Calculated properties

crystal & symmetry & system & theory & result \\
\hline
BaSr3SnS5 & Cm & - & r2SCAN & median energy of the optical transitions 5.045 eV \\
scheelite-type YTaO4 & - & - & MN12-SX & median energy of the optical transitions 10.75 eV \\
β-MgMoO4 & - & - & EV93 & median energy of the optical transitions 7.455 eV \\
ordered Ge1.5Si1.5N4 & P-6, No. 174 & C_Ge defect, 1/6 substitution & PBEsol & median energy of the optical transitions 8.851 eV \\
ZnO & - & - & SCAN & median energy of the optical transitions 7.878 eV \\
NaTiIrSn & F-43m, No. 216 & - & mBJ & median energy of the optical transitions 2.905 eV \\
LaBiO2I2 & P4mm & - & r2SCAN+rVV10 & median energy of the optical transitions 5.785 eV \\
Ca2Ag3AuSi2S8 & P2, No. 3 & - & r2SCAN0 & median energy of the optical transitions 7.652 eV \\
KAu2AsSe4 & I222, No. 23 & - & PBE0 & median energy of the optical transitions 5.925 eV \\
CaPbMoO5 & Imm2, No. 44 & - & r2SCAN & median energy of the optical transitions 6.860 eV \\
ordered InAl0.5Ga0.5O3 & Cm, No. 8 & - & rev-vdW-DF2 & median energy of the optical transitions 8.304 eV; energy of mixing from InGaO3 and InAlO3 in the Cmc21 structure 2.052 meV/atom \\
ordered MgGa2Sn0.5Ge0.5N4 & Amm2, No. 38 & - & r2SCAN & median energy of the optical transitions 7.311 eV; energy of mixing from MgGa2SnN4 and MgGa2GeN4 in the Pmm2 structure 5.219 meV/atom \\